| Compound | System | Functional | Remark | Thermodynamic energy threshold E_thr at 0 K [eV] |
|---|---|---|---|---|
| the gas-phase dissociative ionization e⁻ + SiH2(CO) → SiH2 + CO⁺ + 2 e⁻ | - | PBE0-D3(BJ)//ωB97X-D3(BJ) | not checked against measurements | 15.33 |
| the gas-phase dissociative electron attachment e⁻ + ZrMeCl2 → ZrMeCl + Cl⁻ | - | PBE0-D3(BJ)//ωB97X-D3(BJ) | not checked against measurements; a ground state's spin is unsure | 1.79 |
| gas-phase dissociative electron attachment e⁻ + Ti(MeCp)Cl3 → Ti(MeCp)Cl2⁻ + Cl | - | r2SCAN-D4//ωB97X-D3(BJ) | not checked against measurements | 2.58 |
| gas-phase dissociative ionization e⁻ + Et2S2 → CH3CH2SS + C2H5⁺ + 2 e⁻ | parent molecule: diethyl disulfide | PBE0-D3(BJ)//ωB97X-D3(BJ) | not checked against measurements | 10.53 |
| dissociative ionization of gaseous Te(OH) to Te + OH⁺ + 2 e⁻ by electron impact | - | ωB97M-V//ωB97X-D3(BJ) | not checked against measurements | 15.58 |
| gas-phase reaction e + CH2FI → CHFI + H⁺ + 2e | - | ωB97M-V//ωB97X-D3(BJ) | - | 17.65 |
| O-atom loss on electron ionization of gaseous HfOF2 (products: HfF2⁺ + O + 2 e⁻) | - | CCSD(T)//ωB97X-D3(BJ) | not checked against measurements | 14.60 |
| I-loss channel forming NbI2⁻ in DEA to gaseous NbI3 | - | B2GP-PLYP-D3(BJ)//ωB97X-D3(BJ) | not checked against measurements; includes a large, rough spin-orbit shift | 1.20 |
| gas-phase reaction e + TeI4 → TeI3 + I⁺ + 2e | - | ωB97M-V//ωB97X-D3(BJ) | not checked against measurements | 11.28 |
| gas-phase ion-pair formation e⁻ + GeCl2(NHMe2) → GeCl2⁻ + HNMe2⁺ + e⁻ | - | PBE0-D3(BJ)//ωB97X-D3(BJ) | not checked against measurements | 7.73 |
| Br-atom loss on electron ionization of gaseous SOBr2 (products: SOBr⁺ + Br + 2 e⁻) | - | PBE0-D3(BJ)//ωB97X-D3(BJ) | not checked against measurements | 11.14 |
| gas-phase DI process e⁻ + VO(OH) → 2e⁻ + VO⁺ + OH | - | ωB97M-V//ωB97X-D3(BJ) | not checked against measurements | 11.76 |